Computed values

thermal ALD of ScSi on Sc/Si-terminated ScSi(010) (axes c < a < b) from Sc(Me-amd)3, then SiCl4, then H2, doses: 10 Pa for 2 s then 100 Pa for 10 s then 100 Pa for 10 s, with 5 s purges, Me-amd: N,N'-dimethylacetamidinate
functional: a mean-field microkinetic model on r2SCAN+rVV10//rev-vdW-DF2 (worse than guessing on published processes)
remark: this model missed its lab check; the model has no silicide that is richer in Si; the model has no sink for the precursor's carbon, so any that stays limits growth; some by-products' volatility is assumed; saturation is unsure, as dense layers rebuild the surface; no growth of ScSi, with solid ScCl3 favoured; that may be false, as this functional puts deposition too far uphill
net areal density of Sc atoms added per cycle at 100 °C: 0.00 atoms/nm²